Computed values

With r²SCAN's bands fitted to HSE06's (with spin-orbit coupling), we obtain for YPtSb (space group F-43m) (temperature: 900, bands: hse06, carriers: holes, doping: 19) a bandgap of the input band structure (HSE06 with SOC) of 0.58 eV.
Calculations on Ta2Au3Cu3Se8 (space group R3m, No. 160) (temperature: 600, bands: hse06, carriers: holes, doping: 19) with r²SCAN's bands fitted to HSE06's (with spin-orbit coupling) yield a bandgap of the input band structure (HSE06 with SOC) of 1.77 eV.
With r²SCAN's bands fitted to HSE06's (with spin-orbit coupling), we obtain for SnAgCu3P10 (space group R3m, No. 160) (temperature: 600, bands: hse06, carriers: electrons, doping: 19) a bandgap of the input band structure (HSE06 with SOC) of 1.21 eV.
Calculations on ZnAg2SiTe4 (space group I-4, No. 82) (temperature: 600, bands: hse06, carriers: electrons, doping: 19) with r²SCAN's bands fitted to HSE06's (with spin-orbit coupling) yield a bandgap of the input band structure (HSE06 with SOC) of 1.34 eV.
With r²SCAN's bands fitted to HSE06's (with spin-orbit coupling), we obtain for Cu3ThLaBaSb4 (space group P1, No. 1) a bandgap of the input band structure (HSE06 with SOC) of 0.40 eV.
Calculations on MoWTeSe3 (space group Pmn2_1, No. 31) (temperature: 600, bands: hse06, carriers: electrons, doping: 19) with r²SCAN's bands fitted to HSE06's (with spin-orbit coupling) yield a bandgap of the input band structure (HSE06 with SOC) of 1.23 eV.
With r²SCAN's bands fitted to HSE06's (with spin-orbit coupling), we obtain for Cu3La3Sb4 (space group I-43d, No. 220) a bandgap of the input band structure (HSE06 with SOC) of 0.40 eV.
Calculations on Sc4C3 (space group I-43d, No. 220) with r²SCAN's bands fitted to HSE06's (with spin-orbit coupling) yield a bandgap of the input band structure (HSE06 with SOC) of 1.01 eV.